La3YSb3Bi (space group Immm, #71) / PBEsol / ΔE_mix vs. I4/mmm La4Sb3Bi and I4/mmm Y4Sb3Bi: 16.49 meV atom⁻¹